Crystal, Method, Conduction-band effective mass [m₀]
spinel cobalt rhodite, r2SCAN+U, 0.58